Relaxed structures from a DFT study of an N vacancy near the interface of SiO2 on GaN(1-100)

They can include metastable forms and reference structures, such as a clean host or a free molecule. Learned potentials proposed many of the starting structures, and made any amorphous part.

A periodic cell (Ga160H8N159O140Si70, net moment 1 μB), relaxed in HSE06:
537
Lattice="12.7344 10.3688 0 -12.7344 10.3688 0 -0.7418 0.9081 25.2844" pbc="T T T"
N -1.846 4.696 0.416
N -1.846 15.065 0.425
Ga -1.836 2.721 0.594
N 4.565 4.834 0.646
Ga 1.388 8.04 0.617
N -11.276 10.032 0.607
N 1.457 10.03 0.615
Ga -1.833 13.091 0.603
N 4.564 15.197 0.631
Ga 1.386 18.409 0.608
Ga 1.4 2.792 0.693
N -5.032 4.6 0.694
N 1.393 4.744 0.677
Ga -1.806 7.929 0.658
Ga -5.012 8.014 0.685
Ga 7.728 8.01 0.708
N -1.887 9.884 0.654
N 10.847 9.882 0.652
Ga 1.398 13.155 0.7
N -5.028 14.975 0.709
N 1.389 15.108 0.679
Ga -1.809 18.296 0.661
Ga -8.192 8.051 0.805
Ga 4.537 8.05 0.835
N -8.119 10.008 0.833
N 4.612 10.004 0.845
Ga -8.147 13.245 0.815
Ga 4.584 13.239 0.81
N -5.042 9.984 0.91
N 7.688 9.979 0.914
Ga -5.008 13.062 0.949
Ga 7.722 13.056 0.937
Ga -0.22 0.233 1.499
Ga -3.409 5.356 1.531
Ga -0.257 5.418 1.47
Ga -0.221 10.599 1.508
Ga -0.258 15.785 1.479
N -0.229 2.183 1.574
Ga -6.573 5.418 1.649
Ga 2.959 5.478 1.61
N -3.409 7.305 1.607
N -0.187 7.37 1.596
N -0.23 12.549 1.585
Ga -3.402 15.724 1.552
Ga 2.961 15.842 1.598
N -3.398 17.672 1.634
N -0.189 17.738 1.593
Ga 6.164 5.42 1.663
N -6.584 7.363 1.685
N 2.902 7.419 1.708
N 6.151 7.363 1.701
Ga -9.753 10.648 1.697
Ga -3.391 10.576 1.727
Ga 2.978 10.643 1.707
Ga 9.34 10.572 1.724
N -3.335 12.52 1.731
N 9.395 12.515 1.718
N -9.759 12.599 1.693
N 2.975 12.593 1.695
N 2.912 17.785 1.675
Ga -6.593 10.632 1.84
Ga 6.14 10.63 1.846
N -6.626 12.571 1.84
N 6.106 12.568 1.836
N -0.233 4.779 3.347
Ga -0.229 2.817 3.413
N -3.407 4.761 3.398
N 2.959 4.813 3.45
Ga -3.407 7.965 3.443
Ga -0.207 7.996 3.435
N -0.209 9.96 3.383
Ga -0.23 13.178 3.426
N -3.389 15.133 3.425
N -0.236 15.144 3.357
N 2.964 15.173 3.438
Ga -0.206 18.37 3.427
N -0.208 20.335 3.376
Ga -3.374 2.81 3.512
Ga 2.959 2.855 3.511
Ga -9.8 8.021 3.503
Ga -6.586 7.993 3.521
Ga 2.918 8.021 3.545
Ga 6.15 7.993 3.536
Ga 9.345 7.963 3.47
N -3.387 9.921 3.528
N 9.345 9.92 3.526
N -9.773 9.98 3.503
N 2.957 9.977 3.516
Ga -3.364 13.178 3.528
Ga 2.959 13.216 3.512
N -6.588 15.166 3.503
N 6.142 15.164 3.49
N -6.59 9.944 3.613
N 6.141 9.942 3.619
Ga -6.589 13.216 3.613
Ga 6.142 13.215 3.608
Ga -1.811 5.398 4.315
Ga 1.337 5.439 4.35
N -1.805 7.344 4.333
Ga 1.346 15.791 4.343
N -1.781 2.166 4.396
N 1.349 2.208 4.384
Ga -4.976 5.413 4.382
Ga 4.54 5.439 4.41
N -8.202 7.384 4.425
N -4.981 7.357 4.413
N 4.531 7.384 4.437
N 7.758 7.358 4.426
Ga -11.386 10.618 4.373
Ga -1.771 10.56 4.396
Ga 1.344 10.604 4.387
Ga 10.958 10.58 4.376
N -1.777 12.525 4.422
N 7.768 12.548 4.445
N 1.351 12.564 4.389
Ga -4.969 15.782 4.396
Ga -1.793 15.783 4.35
Ga 4.54 15.807 4.401
N -1.781 17.733 4.39
N 1.351 17.744 4.415
N 1.325 7.39 4.488
Ga -8.199 10.614 4.459
Ga -4.968 10.59 4.454
Ga 4.534 10.611 4.468
Ga 7.765 10.589 4.455
N -4.964 12.549 4.45
N -8.203 12.569 4.46
N 4.532 12.566 4.462
Ga -1.809 2.803 6.222
Ga 1.348 2.847 6.22
N -1.846 4.746 6.159
N -4.988 4.778 6.223
N 1.339 4.816 6.201
N 4.552 4.793 6.245
Ga -1.747 7.892 6.199
Ga -4.974 8.004 6.248
N -1.757 9.885 6.237
N -11.368 9.973 6.212
N 1.359 9.968 6.233
N 10.949 9.96 6.221
Ga -1.795 13.194 6.24
Ga 1.359 13.2 6.224
N -4.973 15.146 6.237
N -1.799 15.15 6.202
N 1.361 15.157 6.196
N 4.553 15.162 6.239
Ga -1.779 18.374 6.233
Ga 1.369 18.386 6.249
Ga -8.189 8.018 6.265
Ga 4.543 8.014 6.275
Ga 7.757 8.004 6.261
N -8.189 9.969 6.275
N -4.969 9.954 6.275
N 4.541 9.964 6.284
N 7.756 9.956 6.278
Ga -8.184 13.209 6.275
Ga -4.964 13.19 6.274
Ga 4.548 13.208 6.276
Ga 7.76 13.192 6.267
Ga 1.315 8.012 6.383
N -0.224 2.192 7.145
Ga -3.395 5.404 7.141
Ga 2.944 5.43 7.145
Ga -0.287 5.494 7.065
N -3.365 7.356 7.146
N -9.794 12.573 7.143
Ga -0.218 15.793 7.149
Ga 2.948 15.802 7.137
Ga 6.159 15.795 7.147
N -6.584 7.377 7.161
N 2.962 7.376 7.225
N 6.149 7.375 7.171
Ga -9.789 10.615 7.159
Ga -6.58 10.604 7.16
Ga -3.354 10.575 7.153
Ga -0.208 10.605 7.173
Ga 2.946 10.606 7.176
Ga 6.149 10.604 7.165
Ga 9.36 10.597 7.157
N -3.372 12.54 7.181
N -6.573 12.562 7.163
N -0.22 12.559 7.16
N 2.947 12.562 7.152
N 6.158 12.562 7.165
N 9.347 12.552 7.181
Ga -6.572 15.792 7.153
Ga -3.378 15.788 7.155
N -3.368 17.74 7.158
N -0.199 17.746 7.202
N 2.952 17.755 7.199
Ga -0.208 20.973 7.153
N -0.214 4.853 8.93
Ga -0.221 2.868 8.953
N -3.372 4.789 8.987
N 2.959 4.797 8.974
Ga -6.577 8.016 8.999
Ga -3.331 8.018 8.971
Ga 6.154 8.016 9.009
Ga -0.046 8.063 9.046
N -9.777 9.977 8.987
N -6.583 9.966 8.98
N -3.37 9.971 8.99
N -0.194 10.009 9.016
N 2.964 9.975 9.005
N 6.152 9.967 8.987
N 9.36 9.973 8.99
Ga -9.772 13.21 8.967
Ga -6.566 13.209 8.991
Ga -3.388 13.199 9.018
Ga -0.221 13.205 8.986
Ga 2.966 13.211 8.971
Ga 6.17 13.212 8.991
Ga 9.347 13.206 9.014
N -6.56 15.161 8.993
N -3.377 15.151 8.996
N -0.217 15.163 8.992
N 2.959 15.169 8.97
N 6.176 15.166 8.988
Ga -3.356 18.385 8.988
N -0.201 20.336 8.984
Ga 2.975 8.029 9.078
Ga -0.176 18.387 9.054
Ga 2.961 18.399 9.053
N 1.361 2.194 9.846
N -4.945 7.363 9.845
N -1.788 2.217 9.923
Ga -4.956 5.41 9.926
Ga -1.789 5.439 9.922
Ga 4.564 5.444 9.875
Ga 1.377 5.472 9.898
N -1.713 7.394 9.896
N 7.775 7.36 9.862
Ga -11.356 10.592 9.927
Ga -8.179 10.595 9.901
Ga -4.99 10.624 9.867
Ga -1.787 10.62 9.917
Ga 4.562 10.598 9.913
Ga 7.745 10.627 9.872
Ga 10.955 10.62 9.9
N -8.167 12.556 9.862
N -4.991 12.58 9.948
N -1.8 12.579 9.945
N 1.378 12.562 9.868
N 4.572 12.559 9.867
N 7.747 12.584 9.947
Ga -4.961 15.775 9.934
Ga 1.374 15.827 9.907
Ga 4.564 15.814 9.871
N -1.775 17.737 9.949
N -8.175 7.396 9.971
N 4.572 7.393 9.988
Ga 1.398 10.602 9.957
Ga -1.801 15.782 9.95
N 1.463 7.404 10.15
N 1.406 17.773 10.075
Ga 1.377 2.875 11.628
Ga -4.946 8.039 11.63
Ga 7.78 8.039 11.645
Ga 1.383 13.252 11.644
N 1.362 4.832 11.703
N 4.566 4.805 11.676
Ga -1.744 8.014 11.745
N -11.345 9.941 11.749
N -8.196 9.963 11.72
N -5.004 9.983 11.665
N -1.776 9.96 11.726
N 4.541 9.963 11.732
N 7.729 9.985 11.67
N 10.956 9.962 11.714
Ga -8.177 13.218 11.661
Ga 4.561 13.222 11.665
N 1.367 15.213 11.718
N 4.569 15.179 11.674
Ga -1.785 2.862 11.76
N -4.937 4.782 11.787
N -1.816 4.813 11.777
Ga -8.15 8.029 11.835
N 1.398 9.945 11.777
Ga -5.016 13.205 11.81
Ga -1.789 13.226 11.781
Ga 7.721 13.209 11.807
N -4.942 15.148 11.795
N -1.824 15.173 11.805
Ga -1.77 18.381 11.768
Ga 4.587 8.028 11.853
Ga 1.417 18.39 12.008
Ga 1.442 8.024 12.053
N -9.784 12.599 12.507
N 2.958 12.607 12.52
N -0.163 2.153 12.603
Ga 2.986 5.415 12.645
N -6.471 7.338 12.591
N 6.262 7.336 12.614
N -3.389 7.428 12.621
Ga -3.402 10.585 12.586
Ga 9.335 10.591 12.583
N -3.392 12.518 12.638
N -0.158 12.527 12.615
N 9.349 12.525 12.626
Ga -6.583 15.748 12.65
Ga 6.157 15.751 12.642
N -3.405 17.799 12.646
Ga -0.205 5.378 12.736
Ga -6.593 10.548 12.656
Ga -9.769 10.619 12.707
Ga -0.195 10.556 12.698
Ga 2.975 10.628 12.727
Ga 6.144 10.55 12.665
N -6.639 12.511 12.719
N 6.1 12.515 12.719
Ga -0.208 15.747 12.749
Ga 2.992 15.789 12.65
Ga -0.197 20.922 12.684
Ga -3.379 5.448 12.796
Ga -3.389 15.817 12.81
N -0.229 7.33 12.905
N -0.235 17.702 12.902
N 3.123 7.368 13.123
N 3.112 17.747 13.095
H -3.367 12.787 13.621
H 9.382 12.797 13.608
O 2.877 4.448 14.142
Si -9.842 13.233 14.148
Si 0.038 2.769 14.232
O -0.188 4.347 14.235
Si -6.348 7.967 14.236
Si -3.502 8.181 14.232
O -6.625 9.536 14.174
O 6.107 9.539 14.185
O -3.564 9.773 14.178
O 9.175 9.784 14.179
H -9.847 10.282 14.189
H 2.913 10.296 14.21
Si 0.046 13.142 14.244
Si 2.902 13.243 14.161
O -0.182 14.72 14.25
O -6.748 14.776 14.174
O 2.891 14.827 14.151
O 5.999 14.782 14.169
Si -3.506 18.56 14.249
Si 6.388 7.971 14.258
O -0.224 9.617 14.267
Si -6.98 13.207 14.324
Si 5.764 13.214 14.323
O -0.22 19.992 14.258
Si -0.58 8.079 14.508
Si -0.577 18.456 14.507
O -3.27 5.046 14.577
O -3.284 15.422 14.59
O 1.506 2.303 14.768
O -8.466 12.724 14.804
O 1.516 12.683 14.781
O 4.281 12.736 14.815
O -7.511 7.081 14.925
Si 3.656 7.474 14.896
O -4.891 7.596 14.859
O 7.845 7.615 14.89
O -2.123 7.752 14.926
Si 3.649 17.86 14.875
O -2.119 18.134 14.932
O -1.08 1.941 15.049
O 5.234 7.081 14.956
O -1.073 12.307 15.052
O -6.078 12.531 15.444
O 6.673 12.531 15.433
O -9.024 8.921 15.676
O 3.7 8.909 15.689
O 0.167 7.391 15.754
O 2.861 16.83 15.832
O 0.168 17.769 15.754
O 2.874 6.44 15.852
Si -3.375 4.728 16.149
Si -3.391 15.094 16.158
O -4.833 4.149 16.5
O -4.852 14.524 16.508
Si -1.364 2.316 16.59
O -2.348 3.561 16.587
Si -1.377 12.68 16.59
O -2.374 13.913 16.578
Si -5.48 13.093 16.83
Si 7.273 13.086 16.819
O 8.254 11.869 17.14
O -3.129 5.89 17.243
O -4.5 11.877 17.16
O 0.034 2.738 17.263
Si -8.832 9.169 17.283
Si 3.901 9.163 17.293
O 0.01 13.117 17.272
O -3.13 16.246 17.257
Si 0.102 7.588 17.373
O -1.969 11.414 17.392
O 10.78 11.423 17.4
Si 0.099 17.959 17.374
Si 2.792 6.416 17.481
Si 2.792 16.792 17.462
O 0.407 9.161 17.583
O -9.943 10.292 17.636
O 2.798 10.295 17.649
O 0.394 19.533 17.592
O 1.248 6.587 17.926
O 1.253 16.962 17.92
O -9.098 7.713 17.956
O 3.628 7.712 17.973
O -7.452 9.639 18.009
O 5.285 9.63 18.012
O -6.451 13.349 18.076
O 6.305 13.337 18.069
O 3.423 15.473 18.139
O 3.422 5.103 18.17
O -1.249 7.289 18.181
Si -3.373 11.467 18.195
Si 9.368 11.462 18.189
O -1.247 17.646 18.185
Si -11.291 9.993 18.481
Si 1.444 9.994 18.482
Si -2.618 6.554 18.617
Si -2.618 16.916 18.627
Si 0.435 2.513 18.808
O -3.702 10.047 18.802
O 9.036 10.039 18.791
Si 0.433 12.885 18.81
O 0.812 11.344 19.047
O 1.646 3.473 19.125
O -3.79 7.536 19.13
O -11.914 11.344 19.055
O 1.655 13.837 19.102
O -3.788 17.9 19.136
O -3.298 12.621 19.326
O 9.421 12.612 19.327
Si 3.107 14.412 19.33
Si 3.101 4.038 19.356
O -8.585 13.193 19.406
O 4.161 13.205 19.385
Si -7.001 12.947 19.529
Si 5.742 12.944 19.519
Si -7.103 9.866 19.603
Si 5.63 9.86 19.606
O 1.844 9.026 19.686
O 1.852 19.388 19.677
O -0.78 2.942 19.758
Si -4.176 8.922 19.837
Si 8.56 8.921 19.834
O -6.69 11.406 19.839
O 6.035 11.402 19.839
O -0.765 13.314 19.781
O -2.307 5.622 19.929
O -2.308 15.987 19.941
O -5.79 9.003 20.044
O 6.947 9.004 20.045
Si -2.134 2.405 20.427
Si -2.126 12.773 20.435
O -8.416 9.583 20.529
O 4.318 9.571 20.531
O -6.347 13.801 20.746
O 6.397 13.797 20.735
O 3.118 4.695 20.821
Si -9.811 8.795 20.842
Si 2.919 8.79 20.845
O 3.117 15.075 20.792
O 3.314 7.248 20.925
O 3.329 17.626 20.928
O -1.836 11.292 20.972
O 10.898 11.297 20.971
O -4.571 5.342 21.152
O 5.472 5.829 21.239
O -3.307 9.113 21.207
O 9.428 9.118 21.203
O -4.574 15.705 21.167
O 5.476 16.191 21.23
Si -2.972 5.094 21.317
Si -2.974 15.458 21.329
O -2.641 3.515 21.475
Si 3.875 5.9 21.54
O -2.641 13.878 21.485
Si 6.694 15.163 21.54
Si 3.879 16.267 21.528
Si -6.048 15.166 21.552
O -0.676 8.994 21.786
Si -2.02 9.919 21.798
O -0.676 19.367 21.778
Si -2.02 20.292 21.794
O -10.675 9.169 22.143
O 2.06 9.161 22.151
O -2.397 5.771 22.707
O -2.396 16.134 22.718
Si 0.582 9.295 22.8
Si 0.582 19.668 22.792
O 3.476 5.806 23.118
O -12.425 10.881 23.125
O 0.308 10.877 23.131
O 3.478 16.159 23.105
O 6.714 15.046 23.162
O -6.037 15.054 23.175
O -2.217 10.421 23.314
O 10.517 10.419 23.312
O -4.527 11.042 23.839
O 8.203 11.032 23.841
O -7.312 11.077 23.898
O 5.416 11.057 23.905
O -10.109 11.263 23.856
O 2.62 11.251 23.866
O -4.468 6.609 23.96
O -4.47 16.972 23.965
Si -2.862 6.463 24.106
O -7.112 6.806 24.131
Si -2.864 16.829 24.114
O 5.621 6.816 24.151
O 0.554 8.435 24.162
O 0.551 18.806 24.153
Si -5.838 5.849 24.251
Si -2.994 11.399 24.296
Si 9.737 11.394 24.294
Si -11.642 11.659 24.271
Si 1.09 11.654 24.278
Si -5.842 16.223 24.264
O -2.653 2.587 24.371
O 0.786 2.851 24.376
Si 4.03 6.621 24.386
O -2.292 7.916 24.381
O -2.648 12.96 24.378
O 0.784 13.215 24.382
Si 4.032 16.981 24.369
O -2.298 18.283 24.384
O -9.261 8.09 24.526
H -5.733 8.742 24.453
H 7.029 8.724 24.478
Si -8.709 11.672 24.511
Si 4.022 11.659 24.518
O 3.464 8.094 24.554
Si -5.879 11.539 24.554
Si 6.85 11.526 24.555
O -8.665 13.264 24.558
O 4.067 13.251 24.558
O -5.786 13.11 24.67
O 6.934 13.099 24.662
H 0.688 5.987 24.997
H 0.677 16.348 24.997
